DFT results

At the transition-state theory on HSE06-D3(BJ)//r²SCAN+rVV10 level, the reaction [C6H5S]* + Ru(tmm)(CO)3 → [C6H5S]Ru(tmm)(CO)2* + CO (Ru(tmm)(CO)3 = tricarbonyl(trimethylenemethane)ruthenium) at a full inhibitor layer of benzenethiol (bound by PhSH + NH2* → C6H5S* + NH3; 3.4 per nm²), less one molecule per cell, on amorphous Si3N4 with 4.3 NH2 and 4.3 NH per 100 Å² of surface (1.16 nm² supercell, gas pressure 10 Pa) (remark: not checked against measurements; its edge-sharing tetrahedra may be unusually reactive; no saddle was found; one patch of a glass that a learned potential made; the products lie above the transition state; the slab has a lower form; with estimated vibrations) shows a log10 of the net rate per site in s⁻¹, ignoring competing reactions (150 °C) of -18.9, a log10 of the net rate per site in s⁻¹, ignoring competing reactions (250 °C) of -15.1 and a log10 of the net rate per site in s⁻¹, ignoring competing reactions (350 °C) of -12.5.